We ran HSE on 3R-Lu2CCl2 and found that its calculated minimum vertical gap between the valence and conduction bands is 1.86 eV.
When Al2TeO6 [#162] is calculated with a calculation of effective masses (r2SCAN on HSE06's structure, without spin-orbit coupling), the direction-averaged hole mass is 1.69 m_e, the DOS effective mass of electrons m_de is 0.36 m_e, the lightest principal electron mass is 0.33 m_e, the m*_e along the heaviest axis is 0.40 m_e, the energy of the next band above the CBM at the same k-point, relative to the CBM is 5.00 eV and the m*_DOS,h is 3.28 m_e.